Calculations on La2GaGe6 in C2/m with DFT-r2SCAN yield a worst-axis resistivity scaling figure of merit ρ0 × λ of 65.6 ×10⁻¹⁶ Ω m².
With r2SCAN+rVV10, we obtain for V2HgTe4 in C2/m a worst-axis resistivity scaling figure of merit ρ0 × λ of 112 ×10⁻¹⁶ Ω m².
Calculations on BiCuHf2 in P21/m with DFT-r2SCAN yield a worst-axis resistivity scaling figure of merit ρ0 × λ of 53.1 ×10⁻¹⁶ Ω m².
With r2SCAN+rVV10, we obtain for Y2LaTe3 in Immm a worst-axis resistivity scaling figure of merit ρ0 × λ of 22.6 ×10⁻¹⁶ Ω m².
Calculations on Pt2PdCaSi2 in P-3m1 with DFT-r2SCAN yield a worst-axis resistivity scaling figure of merit ρ0 × λ of 33.9 ×10⁻¹⁶ Ω m².
Calculations on CuNi4La2Sb3 in P-4m2 with DFT-r2SCAN yield a worst-axis resistivity scaling figure of merit ρ0 × λ of 57.2 ×10⁻¹⁶ Ω m².
With DFT-r2SCAN, we obtain for CuZr3Sc3Te2 in P-62m a worst-axis resistivity scaling figure of merit ρ0 × λ of 34.7 ×10⁻¹⁶ Ω m².
With DFT-r2SCAN, we obtain for Ga4PtNiY2 in Amm2 a worst-axis resistivity scaling figure of merit ρ0 × λ of 28.0 ×10⁻¹⁶ Ω m².
With DFT-r2SCAN, we obtain for Bi4Rh5Sr2 in Fmmm a worst-axis resistivity scaling figure of merit ρ0 × λ of 45.2 ×10⁻¹⁶ Ω m².
With DFT-r2SCAN, we obtain for GaNiTi in P-6m2 a worst-axis resistivity scaling figure of merit ρ0 × λ of 17.1 ×10⁻¹⁶ Ω m² and a current spin polarisation P of 4 %.
Calculations on Zr2Ta3Rh in P63/mmc with DFT-r2SCAN yield a worst-axis resistivity scaling figure of merit ρ0 × λ of 20.5 ×10⁻¹⁶ Ω m².
With DFT-r2SCAN, we obtain for Al4Cu8La in I4/mmm a worst-axis resistivity scaling figure of merit ρ0 × λ of 15.0 ×10⁻¹⁶ Ω m².
With DFT-r2SCAN, we obtain for Ir2Rh4Zr2B in I4/mmm a worst-axis resistivity scaling figure of merit ρ0 × λ of 11.6 ×10⁻¹⁶ Ω m².
Calculations on Ga2CrMo5 in P-4m2 with DFT-r2SCAN yield a worst-axis resistivity scaling figure of merit ρ0 × λ of 17.4 ×10⁻¹⁶ Ω m² and a current spin polarisation P of 20 %.
With DFT-r2SCAN, we obtain for MnWY2Si2C in Cm a worst-axis resistivity scaling figure of merit ρ0 × λ of 72.4 ×10⁻¹⁶ Ω m².
With DFT-r2SCAN, we obtain for Al3RhCa2 in R-3m a worst-axis resistivity scaling figure of merit ρ0 × λ of 15.9 ×10⁻¹⁶ Ω m².
With DFT-r2SCAN, we obtain for Zn6AgPtSr2 in C2/m a worst-axis resistivity scaling figure of merit ρ0 × λ of 23.1 ×10⁻¹⁶ Ω m².
With DFT-r2SCAN, we obtain for YGa3 in P63/mmc a worst-axis resistivity scaling figure of merit ρ0 × λ of 31.3 ×10⁻¹⁶ Ω m².
Calculations on Mn2Hf2Si2C in C2/m with DFT-r2SCAN yield a worst-axis resistivity scaling figure of merit ρ0 × λ of 30.8 ×10⁻¹⁶ Ω m².
Calculations on Ba2IrPt3Sb4 in P-4m2 with DFT-r2SCAN yield a worst-axis resistivity scaling figure of merit ρ0 × λ of 79.2 ×10⁻¹⁶ Ω m².
Calculations on Sr8P5Te in I-4 with r2SCAN+rVV10 yield a worst-axis resistivity scaling figure of merit ρ0 × λ of 52.7 ×10⁻¹⁶ Ω m².
Calculations on AlCu7Se8 in C2 with DFT-r2SCAN yield a worst-axis resistivity scaling figure of merit ρ0 × λ of 23.8 ×10⁻¹⁶ Ω m².
Calculations on PdCu6Sn in P-6m2 with DFT-r2SCAN yield a worst-axis resistivity scaling figure of merit ρ0 × λ of 13.9 ×10⁻¹⁶ Ω m².
With DFT-r2SCAN, we obtain for In3AgMg4 in P4/mmm a worst-axis resistivity scaling figure of merit ρ0 × λ of 11.4 ×10⁻¹⁶ Ω m².
Calculations on Sn2Co4Mn2C in I4/mmm with DFT-r2SCAN yield a worst-axis resistivity scaling figure of merit ρ0 × λ of 23.9 ×10⁻¹⁶ Ω m².
Calculations on La2MgP2 in P4/mbm with DFT-r2SCAN yield a worst-axis resistivity scaling figure of merit ρ0 × λ of 93.0 ×10⁻¹⁶ Ω m².
Calculations on Rh4Zr3P4 in Immm with DFT-r2SCAN yield a worst-axis resistivity scaling figure of merit ρ0 × λ of 76.3 ×10⁻¹⁶ Ω m².
Calculations on BaSrAuGe3 in Fmmm with DFT-r2SCAN yield a worst-axis resistivity scaling figure of merit ρ0 × λ of 149 ×10⁻¹⁶ Ω m².
Calculations on InHf4N in P2/m with DFT-r2SCAN yield a worst-axis resistivity scaling figure of merit ρ0 × λ of 43.9 ×10⁻¹⁶ Ω m².
With r2SCAN+U, we obtain for Sn2MnTeO8 in Cmmm a worst-axis resistivity scaling figure of merit ρ0 × λ of 165 ×10⁻¹⁶ Ω m².
With DFT-r2SCAN, we obtain for Zn6CuTi in P4/mmm a worst-axis resistivity scaling figure of merit ρ0 × λ of 21.9 ×10⁻¹⁶ Ω m² and a current spin polarisation P of -13 %.
Calculations on InPd2RhBa8 in P2/m with DFT-r2SCAN yield a worst-axis resistivity scaling figure of merit ρ0 × λ of 79.8 ×10⁻¹⁶ Ω m² and a current spin polarisation P of -6 %.